formula; space group; case; theory; remark; result
cubic diamond (C); -; substitutional oxygen impurity adjacent to a substitutional aluminum impurity, charge -2, spin 1/2, about C1 symmetry, nucleus: C with 4 C at 1.53 to 1.55 Å, 2.33 Å from the atom with the most spin; r²SCAN on HSE06 geometries; in a test radical the isotropic part was over 25% off the all-electron value; "isotropic ¹³C hyperfine coupling a 24.6 MHz; axial ¹³C hyperfine coupling b (A∥ = a + 2b) 2.02 MHz"
4H-SiC; P63mc; vanadium at the silicon position adjacent to fluorine at the carbon position, 4H polytype, charge +2, spin 1, on the hexagonal site of C and the quasi-cubic site of Si, about C1 symmetry, nucleus: C with 3 Si at 1.85 to 1.86 Å and 1 V at 2.00 Å, 2.0 Å from the atom with the most spin; DD-PBE0 on HSE06 geometries; -; "isotropic ¹³C hyperfine coupling a -13.2 MHz; axial ¹³C hyperfine coupling b (A∥ = a + 2b) 0.37 MHz; net spin on the atom (in its Voronoi cell) -0.009 electrons"